Calculated properties

| formula | space group | case | lab value | method | result |
|---|---|---|---|---|---|
| IrMoO5 | Amm2 | -1.2% biaxial strain in the (001) plane | - | MACE-MPA-0 (machine-learned potential) | energy difference ΔE with respect to the unstrained lattice 5.125 meV atom⁻¹; average in-plane stress (tensile positive) -5.143 GPa |
| β-gallium nitride | - | - | band gap 3.3 eV (zincblende, 0 K, direct) | r2SCAN | calculated E$_{gap}$ 2.13 eV |